r²SCAN+rVV10 gives SrAgTe2Se4 in I-42m a resistivity times mean free path along worst axis of 31.9 ×10⁻¹⁶ Ω m².
r²SCAN+rVV10 gives Sr3LaY2Te6 in C2/m a resistivity times mean free path along worst axis of 33.3 ×10⁻¹⁶ Ω m².
r²SCAN gives NiPt2Au in P4mm a resistivity times mean free path along worst axis of 10.9 ×10⁻¹⁶ Ω m² and a spin polarisation of current of 34 %.
r²SCAN gives Ba1 In1 Mg1 in Imm2 a resistivity times mean free path along worst axis of 41.1 ×10⁻¹⁶ Ω m² and a spin polarisation of current of 28 %.
r²SCAN gives Au14 Pt1 Sn1 in Amm2 a resistivity times mean free path along worst axis of 15.3 ×10⁻¹⁶ Ω m².
r²SCAN predicts that Pt1 Rh2 Ti3 in P4/mmm has a resistivity times mean free path along worst axis of 10.6 ×10⁻¹⁶ Ω m².
r²SCAN gives Ba1 Rh3 in R-3m a resistivity times mean free path along worst axis of 32.3 ×10⁻¹⁶ Ω m².
r²SCAN gives Pd3 Pt1 Sr6 in P21/m a resistivity times mean free path along worst axis of 78.4 ×10⁻¹⁶ Ω m².